First-principles data

When the aqueous conversion of [Au(CH2N5)(H2O)] (linear, singlet, ligand bound by 1 ring N) to [Au(CH3N5)(OH)] (linear, singlet, ligand bound by 1 ring N, protonated at ring N) (balanced by liquid water; ligand, in any protonation state: 5-aminotetrazolate) is calculated with r²SCAN-D4/SMD//B3LYP-D4 with no outer waters (remark: not checked against measurements), the standard Gibbs energy change at 25 °C is -6.5 kJ/mol.
When a Ga atom (bonded to 4 O; 3.28 Å from the defect) at interstitial H (charge +1; as a hydroxyl; nearest metals Zn at 2.3 Å, Ga at 2.4 Å, In at 2.5 Å, In at 2.8 Å and Zn at 3.0 Å) in InGaZnO4 (amorphous, quench rate = 3 K/ps) is calculated with HSE06 on r²SCAN geometries (remark: such values missed their lab check; a learned potential made the glass; includes a lasting rearrangement of the glass), the quadrupole coupling C_Q of ⁷¹Ga is -14.6 MHz.
We ran HSE06 on r²SCAN geometries on an O atom (bonded to 3 Ga; 2.47 Å from the defect) at interstitial H (charge -1; as H on metal; nearest metals Ga at 1.6 Å, Ga at 1.9 Å, Ga at 2.6 Å, Zn at 2.7 Å and Zn at 3.2 Å) in a-Ga-Zn-O (cation ratio Ga:Zn = 2:1) (remark: such values missed their lab check; a learned potential made the glass; usually not the lowest form at this charge) and found that its quadrupole coupling C_Q of ¹⁷O is 5.74 MHz.
We ran LAK on r²SCAN geometries on an In atom (with a share of the trapped electrons; neighbours O at 2.11, 2.13, 2.16 and 2.65 Å; nearest metal In at 2.78 Å; 4.52 Å from the defect) at interstitial H (charge -1; as a hydroxyl; nearest metals Zn at 2.4 Å, In at 2.6 Å, In at 2.8 Å, In at 2.9 Å and In at 3.1 Å) in amorphous In-Ga-Zn oxide (In:Ga:Zn = 5:1:6) (remark: such values missed their lab check, which had only other elements; a learned potential made the glass; metals trap two of the electrons, and in HSE06 such forms are almost never as stable as charge +1; includes a lasting rearrangement of the glass) and found that its quadrupole coupling C_Q of ¹¹⁵In is 254 MHz and its field-gradient asymmetry η is 0.78.